DFT results

When a manganese-for-iron substitution (Mn(Fe)) in PdPtFe2Si2 [P4mm] (1/8 substitution) is calculated with r2SCAN, the a-axis length is 3.552 Å, the c lattice constant is 6.237 Å, the mean dopant-site bond length (CN = 8) is 2.479 Å and the volume change per atom is 0.586 %.